formula & case & functional & remark & mean length of the bonds involved in the stretch [Å] \\
\hline
hydroxylated m-HfO2(001) with 7.6 bridging OH/nm² & band of the O-H stretch of hydrogen-bonded OH bonded to two Hf (the lower in wavenumber of 2 such; one mode per cell) at the reacting site after the step O-H* + O-HfCl3* → (O)2HfCl2* + HCl (earlier: HfCl4 binds at O-H and loses Cl as HCl; one surface proton had also moved), simulation cell of 1.1 nm² & rev-vdW-DF2 & the product may have lower forms & 1.015 \\